First-principles data

compound & space group & system & theory & nearest-neighbour Ta–As distance, charge state -1 [Å] & tantalum displacement from the lattice site in the -1 charge state [Å] \\
\hline
InAl3As4 & P-43m, no. 215 & Ta-for-In substitution (TaIn), chemically ordered alloy & DD-RSH-CAM & 2.54 & 0.06 \\